[r2SCAN meta-GGA] Si diffusion along the bcc-W Σ13 (431)[1̄11] symmetrical tilt grain boundary (remark: this method missed its lab check): segregation energy relative to the most stable site in bulk W (negative = favourable) = -1.21 eV